CaF₄Pd in I4/mcm
functional: r2SCAN
percent change of axes for 1 percent of volume (a): 0.40
percent change of axes for 1 percent of volume (c): 0.19

O₃W in Pbcm
functional: r2SCAN
percent change of axes for 1 percent of volume (a): 0.40
percent change of axes for 1 percent of volume (b): 0.44
percent change of axes for 1 percent of volume (c): 0.16

MgSiSr in Pnma
functional: r2SCAN
percent change of axes for 1 percent of volume (a): 0.28
percent change of axes for 1 percent of volume (b): 0.19
percent change of axes for 1 percent of volume (c): 0.52

BaGa₂Se₂Te₂ in Cccm
functional: r2SCAN+rVV10
percent change of axes for 1 percent of volume (a): 0.20
percent change of axes for 1 percent of volume (b): 0.39
percent change of axes for 1 percent of volume (c): 0.41

C₂GdKO₆ in C2/c
functional: r2SCAN
percent change of axes for 1 percent of volume (a): 0.17
percent change of axes for 1 percent of volume (b): 0.24
percent change of axes for 1 percent of volume (c): 0.56

BiLuO₃ in Pnma
functional: r2SCAN
percent change of axes for 1 percent of volume (a): 0.32
percent change of axes for 1 percent of volume (b): 0.38
percent change of axes for 1 percent of volume (c): 0.29

CrVO4-type O₄PTi in Cmcm
functional: r2SCAN+U
percent change of axes for 1 percent of volume (a): 0.01
percent change of axes for 1 percent of volume (b): 0.40
percent change of axes for 1 percent of volume (c): 0.59

ordered Hf₀.₅Zr₀.₅N in P6₃/mmc
functional: r2SCAN
percent change of axes for 1 percent of volume (a): 0.33
percent change of axes for 1 percent of volume (c): 0.34

Ni2Mo3O8 in P63mc
functional: r2SCAN+U
percent change of axes for 1 percent of volume (a): 0.26
percent change of axes for 1 percent of volume (c): 0.48

InPd₂ in Pnma
functional: r2SCAN
percent change of axes for 1 percent of volume (a): 0.38
percent change of axes for 1 percent of volume (b): 0.32
percent change of axes for 1 percent of volume (c): 0.30

Na3Ca3InP4 in P63mc
functional: r2SCAN
percent change of axes for 1 percent of volume (a): 0.34
percent change of axes for 1 percent of volume (c): 0.32

Ba2Ge in Pnma
functional: r2SCAN
percent change of axes for 1 percent of volume (a): 0.45
percent change of axes for 1 percent of volume (b): 0.32
percent change of axes for 1 percent of volume (c): 0.24

CuGd₃O₆ in P1̄
functional: r2SCAN
percent change of axes for 1 percent of volume (a): 0.11
percent change of axes for 1 percent of volume (b): 0.24
percent change of axes for 1 percent of volume (c): 0.58

O₅TaV in Pnma
functional: r2SCAN
percent change of axes for 1 percent of volume (a): 0.31
percent change of axes for 1 percent of volume (b): 0.27
percent change of axes for 1 percent of volume (c): 0.42

Ba7Ir6O19 in C2/m
functional: r2SCAN
remark: In frozen waves, with the same functional and other k-points, the mode nearest to the one at 101i cm⁻¹ lies at 73i, so that frequency is doubtful
percent change of axes for 1 percent of volume (a): 0.26
percent change of axes for 1 percent of volume (b): 0.35
percent change of axes for 1 percent of volume (c): 0.35

LaO₁₂Y₇ in C2/c
functional: r2SCAN
percent change of axes for 1 percent of volume (a): 0.33
percent change of axes for 1 percent of volume (b): 0.33
percent change of axes for 1 percent of volume (c): 0.34

InLaO in P4/nmm
functional: r2SCAN
percent change of axes for 1 percent of volume (a): 0.33
percent change of axes for 1 percent of volume (c): 0.33

Al₈C₃N₄ in R3̄m
functional: r2SCAN
percent change of axes for 1 percent of volume (a): 0.34
percent change of axes for 1 percent of volume (c): 0.33

GeSe₃Si in C2/m
functional: r2SCAN+rVV10
percent change of axes for 1 percent of volume (a): 0.18
percent change of axes for 1 percent of volume (b): 0.07
percent change of axes for 1 percent of volume (c): 0.75

Mo2C in P-3m1
functional: r2SCAN
percent change of axes for 1 percent of volume (a): 0.35
percent change of axes for 1 percent of volume (c): 0.29

orpiment (As₂S₃) in P2₁/c
functional: r2SCAN+rVV10
percent change of axes for 1 percent of volume (a): 0.55
percent change of axes for 1 percent of volume (b): 0.48
percent change of axes for 1 percent of volume (c): 0.04

AlTaTi in P6₃/mmc
functional: r2SCAN
percent change of axes for 1 percent of volume (a): 0.33
percent change of axes for 1 percent of volume (c): 0.34

Ni6Si2B in P-62m
functional: r2SCAN
percent change of axes for 1 percent of volume (a): 0.20
percent change of axes for 1 percent of volume (c): 0.59

Ge₃Zr₅ in P6₃/mcm
functional: r2SCAN
percent change of axes for 1 percent of volume (a): 0.30
percent change of axes for 1 percent of volume (c): 0.39

ordered Mg₀.₂Cd₀.₈Te in I4̄m2
functional: r2SCAN+rVV10
percent change of axes for 1 percent of volume (a): 0.33
percent change of axes for 1 percent of volume (c): 0.34

Ba₂Se₄Si in P2₁/m
functional: r2SCAN+rVV10
percent change of axes for 1 percent of volume (a): 0.49
percent change of axes for 1 percent of volume (b): 0.31
percent change of axes for 1 percent of volume (c): 0.14

rhombohedral Bi2Te3 in R-3m
functional: r2SCAN+rVV10
percent change of axes for 1 percent of volume (a): 0.17
percent change of axes for 1 percent of volume (c): 0.65

NiO₃Si in C2/c
functional: r2SCAN+U
percent change of axes for 1 percent of volume (a): 0.18
percent change of axes for 1 percent of volume (b): 0.46
percent change of axes for 1 percent of volume (c): 0.36

Ag₂BaSn₂ in I4/mmm
functional: r2SCAN
percent change of axes for 1 percent of volume (a): 0.36
percent change of axes for 1 percent of volume (c): 0.29

BaCaSi in Pnma
functional: r2SCAN
percent change of axes for 1 percent of volume (a): 0.32
percent change of axes for 1 percent of volume (b): 0.30
percent change of axes for 1 percent of volume (c): 0.38

CuPZr₄ in P4/mcc
functional: r2SCAN
percent change of axes for 1 percent of volume (a): 0.31
percent change of axes for 1 percent of volume (c): 0.38

YB4 in P4/mbm
functional: r2SCAN
percent change of axes for 1 percent of volume (a): 0.32
percent change of axes for 1 percent of volume (c): 0.36